First-principles data

Crystal	Symmetry	System	Method	Remark	Result
baddeleyite-type hafnium oxide	-	Ni<sub>Hf</sub>, net spin 1 μB at charge -1 and 2 μB at charge -2	DD-r2SCAN	the spin is unsure; the host also self-traps holes; such values missed their lab check	0 K emission peak width (FWHM) for capture of a VBM hole by the -2 charge state 0.48 eV
4H-silicon carbide	-	H<sub>i</sub>, net spin 1 μB at charge 0 and 0 μB at charge -1, in a metastable form at charge -1	HISS	one charge is never the lowest (negative U); such values missed their lab check	emission linewidth at 0 K for electron capture by the 0 charge state 0.58 eV; 0 K emission peak width (FWHM) for capture of a VBM hole by the -1 charge state 0.52 eV
diamond cubic silicon	-	V<sub>Si</sub>–S<sub>Si</sub> center, net spin 1 μB at charge +1 and 0 μB at charge 0	DD-r2SCAN	the spin is unsure; a lower electronic state was found; such values missed their lab check	emission linewidth at 0 K for electron capture by the +1 charge state 0.06 eV; 0 K emission peak width (FWHM) for capture of a VBM hole by the 0 charge state 0.09 eV
beta-Ga2O3	C2/m	vacancy of O, on the O site with 3 Ga neighbours at a mean 1.87 Å, net spin 1 μB at charge +1 and 0 μB at charge 0, in a metastable form at charge +1	HISS	one charge is never the lowest (negative U); such values missed their lab check	emission linewidth at 0 K for electron capture by the +1 charge state 0.56 eV
α-quartz silica	P3<sub>2</sub>21, trigonal	C<sub>Si</sub>, net spin 1 μB at charge -1 and 0 μB at charge -2	DD-r2SCAN	it has rearranged away from the named sites; one charge is never the lowest (negative U); the same atoms are lower as another defect; such values missed their lab check	0 K emission peak width (FWHM) for capture of a VBM hole by the -2 charge state 0.79 eV
wurtzite gallium nitride	-	V<sub>N</sub>–Si<sub>Ga</sub> center, net spin 1 μB at charge +3 and 0 μB at charge +2, in a metastable form at charge +2	HISS	one charge is never the lowest (negative U); the pair isn't bound at some charges; such values missed their lab check	emission linewidth at 0 K for electron capture by the +3 charge state 0.43 eV
beta-silicon nitride	-	Re<sub>Si</sub>, net spin 1 μB at charge -4 and 2 μB at charge -5, in a metastable form at charge -5	r²SCAN	one charge is never the lowest (negative U); an unsure charge correction; one charge would lose its carrier to a band; such values missed their lab check	0 K emission peak width (FWHM) for capture of a VBM hole by the -5 charge state 0.46 eV
monoclinic zirconia	-	Te<sub>O</sub>, on the O site with 4 Zr neighbours at a mean 2.21 Å, net spin 1 μB at charge +5 and 0 μB at charge +4, in a metastable form at charge +5	HISS	it has rearranged away from the named sites; one charge is never the lowest (negative U); an unsure charge correction; such values missed their lab check	emission linewidth at 0 K for electron capture by the +5 charge state 0.53 eV
zinc-blende Si<sub>0.5</sub>Ge<sub>0.5</sub>	-	Re<sub>Si</sub>, an ordered alloy, net spin 1 μB at charge 0 and 0 μB at charge -1	DD-r2SCAN	such values missed their lab check	emission linewidth at 0 K for electron capture by the 0 charge state 0.08 eV; 0 K emission peak width (FWHM) for capture of a VBM hole by the -1 charge state 0.08 eV